| crystal | symmetry | functional | formation energy [eV per atom] |
|---|---|---|---|
| AlBP2 | P3m1 | PBE | -0.22 |